At the r2SCAN+D3(BJ) level, the Ag$_\text{Zr}$ defect in polar orthorhombic ZrO$_{2}$ (1 in 8) shows a total spin magnetic moment of the cell of 1 Bohr magnetons and a max. atomic spin moment m$_{s}$ of 0.429 Bohr magnetons.

At the r²SCAN level, the neutral V$_\text{In}$ defect (site 2 of 2) in Sc$_{5}$In$_{3}$N$_{8}$ (P2/m) (32-atom cell) shows an average outward relaxation of the first-neighbor shell around the defect of 0.124 Å and a maximum host-atom displacement of 0.126 Å.

At the HSE06 level, the (11-20) surface of BaHfAs2 (P63/mmc) (10.0 Å film) shows a VBM depth below vacuum of 3.39 eV.

At the PBEsol level, the neutral V$_\text{Ti}$ defect (site 1 of 4) in Ti$_{5}$Mo$_{3}$C$_{2}$N$_{2}$ (C2) (36-atom cell) shows a density of states within about 0.4 eV of the Fermi energy of 0.552 states/eV per atom.

At the TM level, TlCNS (Pbcm) (remark: doubtful: it includes the strain energy of another functional's geometry) shows a ΔH$_{f}$ of 0.01 eV/atom. When it is measured, the formation enthalpy is 6.8 kcal/mol (single crystal, 298 K).

At the PBEsol level, a neutral Mg vacancy (site 2 of 2) in Mg4Ta3TiN8 (R-3m) (32-atom cell, from the pure elements) shows a formation energy of 2.34 eV.

According to optB88-vdW, Ca$_{2}$Pt$_{2}$Ge(1 0 0) (Fdd2) (4.9 Å film) has a work function Φ of 3.64 eV.

At the HSE06 level, La$_{3}$BiSe$_{2}$(10$\bar{1}$0) (P$\bar{3}$m1) (7.6 Å film) (remark: doubtful: the gap is so narrow that the bands may be crossed or inverted) shows a calculated minimum direct energy gap of 0.065 eV.